Computed values

With DFT (PBEsol), we obtain for the band of the umbrella of CH3 bonded to Si (one mode per cell) at the reacting site after the step SiH3CH3(g) → SiH2CH3* + H* (at the two atoms of one dimer (bare Ge and bare Ge)) on Ge(001)-2×1 surface without adsorbates (2.6 nm² per periodic cell) (remark: not checked against measurements; the product may have lower forms) an infrared intensity (per cell, field normal to the surface) of 0.5 km/mol. Calculations on H_i near HfO2/Ga-terminated GaAs(001) (2.5 Å into the GaAs from interface 2, the lower cation-terminated (001) face of GaAs against HfO2, bonded to 1 As at charge +1, bonded to 1 Ga at charge -1) with HSE06 hybrid DFT (remark: one site in one model; its depth differs with its charge; this method missed its lab check) yield a transition level above valence band of GaAs (+1/-1) of 0.96 eV, a transition level below conduction band of GaAs (+1/-1) of 0.29 eV, a transition level above valence band of amorphous HfO2 (+1/-1) of 3.17 eV and a transition level below conduction band of amorphous HfO2 (+1/-1) of 2.39 eV. Calculations on a Si dangling bond (three C back bonds) near the interface of SiO2 with the polar faces of 4H-SiC (0.8 Å into the 4H-SiC from interface 1, the Si face, (0001), of 4H-SiC against SiO2, total charge +1, reaction: Si-F → bare Si + F in a nearby bond) with r2SCAN meta-GGA (remark: one path at one site in one model; the bonds that change differ from those named; not checked against measurements) yield a reverse barrier of 1.94 eV. Calculations on an H atom (neighbours Ga at 1.58 Å (which has 4 O); nearest O at 2.56 and 2.73 Å) at an O vacancy holding two H (charge +2; as one H on metal and a hydroxyl; the missing O was bonded to 3 Ga; nearest metals Ga at 1.9 Å, Ga at 2.2 Å, Ga at 2.3 Å, In at 3.5 Å and Ga at 3.7 Å) in amorphous In-Ga oxide (In:Ga = 1:5) with HSE06 on r²SCAN geometries (remark: such values missed their lab check, which had only other elements; a learned potential made the glass) yield a quadrupole coupling C_Q of ²H of 0.083 MHz and a field-gradient asymmetry η of 0.07. Calculations on the gas-phase ion-pair formation e⁻ + 1,2,4,5-C6H2F4 → C6HF4⁺ (SMILES Fc1[c]c(F)c(F)cc1F) + H⁻ + e⁻ (parent molecule: 1,2,4,5-tetrafluorobenzene) with CCSD(T)//ωB97X-D3(BJ) (remark: not checked against measurements; a ground state's spin is unsure) yield a thermochemical threshold energy at 0 K of 13.88 eV. Calculations on an O atom (bonded to 3 Ga; 2.63 Å from the defect) at an O vacancy holding one H (charge -1; as H on metal; the missing O was bonded to 2 In and 1 Ga; nearest metals In at 1.9 Å, In at 1.9 Å, Ga at 1.9 Å, In at 3.3 Å and Ga at 3.5 Å) in non-crystalline In-Ga oxide of metal composition In:Ga = 1:2 with r2SCAN meta-GGA (remark: not checked against measurements; a learned potential made the glass; metals trap two of the electrons, and in HSE06 such forms are almost never as stable as charge +1; without the cell's charged background, about 0.2 eV higher per unit of positive charge; with the core hole its sign may differ) yield an initial-state O 1s binding-energy shift (relative to its element's mean in the defect-free film) of 0.26 eV and an initial-state O 1s binding-energy shift (relative to the same atom without the defect) of 0.01 eV. With LC-ωPBE-D3(BJ)/SMD//B3LYP-D4, we obtain for the cleavage of the Ti-N bond by aqueous F⁻ in the TiF3-NHTi(OH)3 cluster model of an oxidized Ti nitride surface (3 extra explicit H2O, [etchant] = 1 M, incoming ligand coordinates to the metal first) (remark: this method missed its lab check; no saddle was found, so a constrained structure stands in for it; includes the metal's uptake of water; the metal may hold too few waters; forms with a further bridge, which can be much lower, were left out) a Gibbs energy of the second transition state relative to the separated reactants (Ti-N breaks, 25 °C) of -64.9 kJ/mol. With PBEsol on HSE06 geometries, we obtain for substitutional Re on the Ga site (Re_Ga) in indium gallium zinc oxide in P2/m (Ga and Zn ordered in rows, charge +1, spin 3/2, about C1 symmetry, nucleus: Zn with 4 O at 1.95 to 1.98 Å, 3.52 Å from the atom with the most spin) a quadrupole coupling eQVzz/h of ⁶⁷Zn of -8.97 MHz and a net spin on the atom (in its Voronoi cell) of 0.019 electrons. Calculations on an O vacancy with one H 4.7 Å away (charge 0; as H on metal; the missing O was bonded to 1 In and 2 Zn; the metals nearest to the vacant site are In at 1.6 Å, Zn at 2.2 Å, Zn at 2.4 Å, Zn at 3.1 Å and Ga at 3.4 Å) in amorphous InGaZnO_x (In/Ga/Zn molar ratio 1/1/2) with HSE06 hybrid DFT (remark: not checked against measurements; a learned potential made the glass; it may ionize in a larger cell) yield an energy relative to the mean of the two neighbouring charge states (positive if this form is never stable) of 0.75 eV. With DFT (PBEsol), we obtain for the band of the antisymmetric Si-H stretch of SiH3 bonded to C (mixed with the antisymmetric Si-H stretch of SiH3 bonded to Si; one mode per cell) at the reacting site after the step Si2H6(g) → SiH3* + SiH3* (at the two atoms of one dimer (bare Si and bare C)) on otherwise H-terminated Si(001)-2×1 (2.4 nm² per periodic cell) (remark: not checked against measurements; the product may have lower forms; rough, from few k-points) an infrared intensity (per cell, summed over both in-plane directions) of 220 km/mol. Calculations on an added Mn atom in a-HfSiO4 (charge state q = 0, arithmetic mean over cells) with PBEsol on r²SCAN geometries (remark: not checked against measurements; a learned potential made the glass; a lower path may be missing) yield a barrier to migrate 10 Å from its lowest site of 1.84 eV. Calculations on gaseous Co(vtms)(CO)(NO)⁻ (doublet, anion of: carbonyl(nitrosyl)(vinyltrimethylsilane)cobalt) with ωB97X-D3(BJ) yield a Hirshfeld spin population on the carbonyl ligand of 0.23 and a Hirshfeld spin population on the nitrosyl ligand of 1.40. With r²SCAN+rVV10, we obtain for Zn5 cluster adsorbed on clean RuO2(110) (lowest-energy structure found, unreacted with the surface) (remark: this method missed its lab check; the slab's magnetism may be an artefact) a binding energy per atom against isolated adatoms (positive if bound) of 0.59 eV, an energy to detach one atom as an isolated adatom of 0.47 eV, an energy per atom relative to the bulk metal of -0.18 eV, a binding energy per atom against free atoms (positive if bound) of 1.86 eV and an energy to split into adsorbed clusters of 3 and 2 atoms of 0.14 eV. With optB88-vdW//rev-vdW-DF2, we obtain for dissociation of adsorbed SiH3Cl into SiH2Cl* and H* on the Co/Si-terminated (100) surface of CoSi at a Cp precoverage of 1.9 nm⁻² (slab cell with a surface area of 1.56 nm²) (remark: the same calculation in rev-vdW-DF2 missed its lab check on clean surfaces' barriers; it may split as it lands) an activation barrier from the adsorbed reactant of 0.48 eV. With ωB97M-V//r²SCAN+rVV10, we obtain for the reaction Al(CH3)3(g) → Al(CH3)2* + CH3* (dissociative adsorption) at two atoms of one trimer (bare As and bare As) on bare InAs(111)B surface in its (2×2) phase (in-plane supercell area 1.92 nm²) (remark: not checked against measurements; other bonds change too) a reaction energy (from the separated reactants to the product) of 0.52 eV. Calculations on the reaction Co(CO)4* → Co(CO)3* + CO* on Al/Co-terminated CoAl(110) precovered with 4.4 CO per nm² (0.91 nm² cell) with optB88-vdW//rev-vdW-DF2 (remark: the same calculation in rev-vdW-DF2 missed its lab check on clean surfaces' barriers; no saddle, as the path falls straight to the products) yield an energy of the proposed path's top relative to the gas-phase reactant of -3.33 eV.